DFT results

Within r2SCAN meta-GGA, the aluminum tin oxide Al$_{2}$SnO$_{4}$ [#40] is found to have an elastic shear modulus of 35 GPa and a tensile modulus of 90 GPa.
Zn2SeS [P-4m2] was studied in r2SCAN meta-GGA, where its elastic shear modulus equals 33 GPa and its tensile modulus equals 85 GPa.